Simulation summary

## Mg2PtIn2 [Pn-3m, #224]
PBE results
calculated VBM–CBM gap: 0.00 eV

## KTaS3 [Pna21, #33]
HSE06 results
calculated VBM–CBM gap: 0.78 eV

## WSeBr3 [C2/m]
HSE06 results
calculated VBM–CBM gap: 1.78 eV

## SrO2 [I4/mmm]
HSE06 results
calculated VBM–CBM gap: 4.68 eV

## NaMn2CuAs2 [I41md, #109]
HSE06 results
calculated VBM–CBM gap: 1.20 eV

## Li4BO2I3 [C2, #5]
PBE results
calculated VBM–CBM gap: 4.13 eV

## LiCd2FeTe4 [Pm, #6]
r²SCAN+rVV10 results
calculated VBM–CBM gap: 0.60 eV

## Cs2TlF5 [P4/mmm, #123]
G0W0 with spin-orbit coupling results
calculated VBM–CBM gap: 6.81 eV